Computed values

trigonal SnZr2S3Se3 [P3m1, no. 156] by HSE06+D3(BJ) => elastic constant C33 51.93 GPa, elastic constant C44 15.22 GPa, Poisson's ratio (Hill average) 0.224
MgTaGe [P4/nmm] by r2SCAN => resistivity times mean free path, ρλ (along c) 95.90 10⁻¹⁶ Ω m²
rhombohedral RaB2H6 [R3m, no. 160] by r2SCAN+SOC => volume 11.9 Å³ per atom
rhombohedral InGeTe2 [R-3m, no. 166] by r2SCAN => resistivity times mean free path, ρλ (in the basal plane) 17.44 10⁻¹⁶ Ω m², resistivity times mean free path, ρλ (along c) 15.56 10⁻¹⁶ Ω m²